YBi2S4Cl in C2/m, at a pressure of 1 GPa | r²SCAN | a 12.71 Å | cell length b 3.962 Å | c 8.429 Å | density 5.755 g/cm3 | mean nearest-neighbour distance 2.759 Å | minimum first-shell distance around S 2.679 Å
SnInCuTeSe3 in P1, uniaxial [010] strain of +2.4% | HSE | a 5.985 Å | cell length b 5.762 Å | c 7.051 Å | density 5.448 g/cm3 | mean nearest-neighbour distance 2.533 Å | minimum first-shell distance around Cu 2.479 Å